Simulation summary

Task: estimate the r2SCAN+rVV10 result for the band of the Si-N stretch of N bonded to two C and Si (mixed with the symmetric N-C stretch of CH3 bonded to N; one mode per cell) at the reacting site after the step HfCp(NMe2)3 → Hf(C5H5)(NMe2)2* + NMe2* on unpassivated Si(100) reconstructed into asymmetric dimers with p(2×2) periodicity (simulation cell of 1.2 nm²) (remark: the product may have lower forms).
Answer: band position (harmonic approximation) 657 cm⁻¹ and harmonic frequency of the deuterated isotopologue (D replacing H) 615 cm⁻¹

Task: estimate the r2SCAN+rVV10 result for a gain peak (mostly the antisymmetric C-H stretch of CH3 bonded to Si) in the infrared difference spectrum (after less before, reacting groups only, field normal to the surface, 20 cm-1 line width) of the step SiMe3(NMe2) → SiMe3* + NMe2* on bare α-quartz SiO2(0001), closed by siloxane bridges (1.4 nm² cell) (remark: such values missed their lab check in r2SCAN+rVV10; the product may have lower forms).
Answer: band position (harmonic approximation) 3100 cm⁻¹

Task: estimate the GGA-PBEsol result for the band of the bend of OH bonded to Ga and In (the lower in wavenumber of 2 such; one mode per cell) at the reacting site before the step O-H* + O-SiMe2(NMe2)* → (O)2SiMe2* + HNMe2 (earlier: SiMe2(NMe2)2 binds at O-H and loses NMe2 as HNMe2) on amorphous InGaZnO4 with 6.9 OH per nm² (1.2 nm² cell) (remark: such values missed their lab check in r2SCAN+rVV10; one small patch, and a learned potential made the glass).
Answer: band position (harmonic approximation) 1035 cm⁻¹

Q: What does GGA-PBEsol give for the band of the skeletal bend at Hf bonded to Ge and three N (mixed with the skeletal bend at N bonded to two C and Hf; torsion of CH3 bonded to N; one mode per cell) at the reacting site after the step Ge-H* + Hf(NMe2)4 → Ge-Hf(NMe2)3* + HNMe2 on Ge(111) with a full monolayer of H in on-top sites (simulation cell of 1.2 nm²) (remark: the product may have lower forms)?
A: The band position (harmonic approximation) is 300 cm⁻¹.

Q: What does HSE06 at r2SCAN's lattice give for the V$_{O}$–H$_{i}$ pair in o-HfO$_{2}$ (space group Pca2$_{1}$) (charge -1, at a 4-fold site of O, C1 symmetry, local vibrational mode: the highest of 3)?
A: The harmonic wavenumber ν̃ is 1653 cm⁻¹.

Task: estimate the PBEsol at r2SCAN's lattice result for Mg on Ga's site next to Si on Ga's site in wurtzite GaN (space group P63mc) (charge 0, C1 symmetry, local vibrational mode: the 2nd highest of 9, mainly a stretch of N-Si) (remark: may lie within the host's longitudinal optical band).
Answer: harmonic wavenumber ν̃ 753 cm⁻¹

Q: What does r2SCAN+rVV10 give for a gain peak (mostly the symmetric N-H stretch of weakly hydrogen-bonded NH2 bonded to Si) in the infrared difference spectrum (after less before, reacting groups only, field normal to the surface, 20 cm-1 line width) of the step N-H* + SiMe3Cl → N-SiMe3* + HCl on β-Si3N4(0001) with 6.0 NH2 and 6.0 NH per nm² (1.5 nm² cell) (remark: such values missed their lab check in r2SCAN+rVV10; the product may have lower forms)?
A: The band position (harmonic approximation) is 3515 cm⁻¹.

Q: What does r2SCAN+rVV10 give for the band of the bend of OH bonded to Al (mixed with the antisymmetric Al-O stretch of OH bonded to three Al; the lower in wavenumber of 2 such; one mode per cell) on Al$_{2}$O$_{3}$ (amorphous, surface OH: 7.2 nm⁻²) (simulation cell of 1.1 nm²) (remark: such values missed their lab check in r2SCAN+rVV10; one small patch, and a learned potential made the glass; less sure, as it couples to atoms that were held)?
A: The band position (harmonic approximation) is 660 cm⁻¹.

Q: What does RPBE give for O on S's site next to Ti on Mo's site in 2H-MoS2 (space group P63/mmc) (2H polytype, at the measured lattice, charge -1, Cs symmetry, local vibrational mode: the 3rd highest of 3, mostly of atoms other than the defect's O, in a phonon gap) (remark: its lab check passed, but had no case like this)?
A: The harmonic wavenumber ν̃ is 258 cm⁻¹.

Task: estimate the HSE06 at r2SCAN's lattice result for the B$_{Ge}$–V$_{Si}$ pair in zinc-blende Si$_{0.5}$Ge$_{0.5}$ (space group F$\bar{4}$3m) (an ordered alloy, charge +1, C3v symmetry, local vibrational mode: the 2nd highest of 4, mostly of atoms other than the defect's B, degenerate, in a phonon gap) (remark: its lab check passed, but had no case like this).
Answer: harmonic vibrational frequency (64-site supercell, single k-point) 336 cm⁻¹

Task: estimate the r²SCAN result for a vacancy of As next to interstitial H in cubic BAs (space group F-43m) (charge +1, C3v symmetry, further mode above the host's phonon bands: the 2nd highest of 2, largest on a B with 3 As as neighbours).
Answer: harmonic wavenumber ν̃ 751 cm⁻¹

Task: estimate the GGA-PBEsol result for the band of the antisymmetric N-C stretch of CH3 bonded to N (the highest in wavenumber of 3 such; one mode per cell) at the reacting site after the step Ti(NMe2)4 → Ti(NMe2)3* + NMe2* on clean Ir(111) surface (simulation cell of 1.0 nm²) (remark: such values missed their lab check in r2SCAN+rVV10; the product may have lower forms).
Answer: band position (harmonic approximation) 1169 cm⁻¹